Computed values

* ScCoRh2B (space group P4/mmm): r2SCAN 2p-projected electron count per B site in the occupied bands 2.6, DOS-weighted average of E − EF over occupied B 2p states -4.79 eV
* C30H34Co2N4O8 (space group P-1): r2SCAN+rVV10 VB1–VB2 splitting in the spin channel of the VBM 0.08 eV, energy separation between the spin-up and spin-down valence-band maxima 0.27 eV
* YPd4GaAl2 (space group R-3m): r2SCAN partial DOS of Y 4d states at EF per eV and Y atom 0.63, partial DOS of Pd 4d states at EF per eV and Pd atom 0.16, partial DOS of Ga 4s states at EF per eV and Ga atom 0.047, partial DOS of Ga 4p states at EF per eV and Ga atom 0.25, partial DOS of Al 3p states at EF per eV and Al atom 0.31
* La2ZnVO6 (space group P21/c): r2SCAN+U shifted to the HSE06 gap photon energy at which the direct absorption coefficient reaches 1 μm⁻¹ 3.07 eV, calculated excess of the optical onset over the energy gap 0.18 eV, photon energy at which the direct absorption coefficient reaches 10 μm⁻¹ 4.38 eV, α_dir(589 nm) 0.00 per μm, maximum theoretical PV efficiency for a 0.5-micrometer-thick absorber (direct absorption only) 1.6 %
* BaPt2In (space group P63/mmc): r2SCAN enthalpy of formation -0.78 eV atom⁻¹
* Sr2PtAs2 (space group C2/m): r2SCAN+rVV10 real part of the dielectric constant at a wavelength of 633 nm 6.0, dielectric loss factor ε″ at 633 nm wavelength 10
* C36H34N2NiO6 (space group P-1): r2SCAN+rVV10 mean net atomic charge of N from Bader analysis -1.32 e, mean net atomic charge of H from Bader analysis 0.06 e, mean net atomic charge of Ni from Bader analysis 1.32 e, mean net atomic charge of C from Bader analysis 0.18 e, mean net atomic charge of O from Bader analysis -1.24 e
* LaPdAu11 (space group C2/m): r2SCAN average imaginary part of the interband relative permittivity (800–2500 nm) 49